First-principles data

| formula | system | method | remark | result |
|---|---|---|---|---|
| adsorbate-free monoclinic ZrO2(001) surface | ordered monolayer of the thiol C6H6S (R-SH → RS* + H*, R = phenyl, H* on a surface anion), coverage 2.48 molecules nm⁻², 2 per surface cell | optB88-vdW on rev-vdW-DF2 geometries | not checked against measurements; the surface may rebuild to a lower form | energy of reaction per attached molecule starting from the unfunctionalised substrate and the gas (negative if downhill) -1.90 eV |
| β-Si3N4(0001) with 6.0 OH and 6.0 NH per nm² | ordered monolayer of the silanetriol C6H3F5O3Si (O-H* + R-Si(OH)3 → O-Si(OH)2R* + H2O, R = pentafluorophenyl), 4 molecules per nm², 2 per cell | rev-vdW-DF2 | not checked against measurements; the silanes aren't cross-linked; the uncoated surface has a lower, rebuilt form | energy of reaction per attached molecule starting from the unfunctionalised substrate and the gas (negative if downhill) -0.70 eV; ΔE_rxn per unit area (vs uncoated surface + gas, negative if exothermic) -2.8 eV/nm² |
| bare RuAl(110) | ordered monolayer of the carboxylic acid C19H38O2 (R-COOH → RCOO* + ½ H2, R = octadecyl), 5.32 molecules per nm², 2 per cell | optB88-vdW on rev-vdW-DF2 geometries | not checked against measurements; r2SCAN+rVV10's magnetism here may be an artefact | energy of reaction per attached molecule starting from the unfunctionalised substrate and the gas (negative if downhill) -3.60 eV |
| pristine (100) face of MgO | ordered monolayer of the carboxylic acid C11H5F17O2 (R-COOH → RCOO* + H*, R = 1H,1H,2H,2H-perfluorodecyl, H* on a surface anion), coverage 2.84 molecules nm⁻², 1 per surface cell | BEEF-vdW on rev-vdW-DF2 geometries | not checked against measurements | energy of reaction per attached molecule starting from the unfunctionalised substrate and the gas (negative if downhill) -2.05 eV |
| Ru(0001) (clean surface) | ordered monolayer of the phosphonic acid C7H9O3P (R-PO(OH)2 → RPO3H* + ½ H2, R = benzyl), coverage 3.97 molecules nm⁻², 2 per surface cell | r²SCAN+rVV10 on rev-vdW-DF2 geometries | not checked against measurements | energy of reaction per attached molecule starting from the unfunctionalised substrate and the gas (negative if downhill) -2.82 eV; Φ_bare 5.17 eV |
| bare rutile GeO2(110) | ordered monolayer of the carboxylic acid C7H6O2 (R-COOH → RCOO* + H*, R = phenyl, H* on a surface anion), 2.8 molecules per nm², 1 per cell | optB88-vdW on rev-vdW-DF2 geometries | not checked against measurements; sensitive to the slab's thickness | energy of reaction per attached molecule starting from the unfunctionalised substrate and the gas (negative if downhill) -2.38 eV |
| pristine (110) face of NiAl | ordered monolayer of the alcohol C18H38O (R-OH → RO* + ½ H2, R = octadecyl), coverage 3.46 molecules nm⁻², 2 per surface cell | rev-vdW-DF2 | not checked against measurements | energy of reaction per attached molecule starting from the unfunctionalised substrate and the gas (negative if downhill) -2.35 eV; ΔE_rxn per unit area (vs uncoated surface + gas, negative if exothermic) -8.1 eV/nm²; Φ_bare 4.89 eV |
| Ti(0001) (clean surface) | ordered monolayer of the phosphonic acid C18H39O3P (R-PO(OH)2 → RPO3H* + ½ H2, R = octadecyl), coverage 4.49 molecules nm⁻², 1 per surface cell | optB88-vdW on rev-vdW-DF2 geometries | not checked against measurements; r2SCAN+rVV10's magnetism here may be an artefact; without spin, though the layer may be magnetic | energy of reaction per attached molecule starting from the unfunctionalised substrate and the gas (negative if downhill) -6.05 eV |